First-principles data

With a hydrogen-like model (on r²SCAN's band mass), we obtain for an interstitial H atom (H(i)) in spinel HgAl2S4 a defect's donor level by HSE06, below the conduction-band bottom of 0.01 eV and a defect's deepest level by HSE06, from the nearer band edge of 0.01 eV.